Formula  Symmetry  System  Theory  Remark  Surface energy [J/m²]
BaIrPdIn2  P4/nmm, tetragonal  (100) facet, 4.7 Å film  HSE06  doubtful: it includes the strain energy of another functional's geometry  0.60
Ca2BN2F  Pnma, orthorhombic  (001) facet, 9.9 Å film  r2SCAN+D4  -  0.96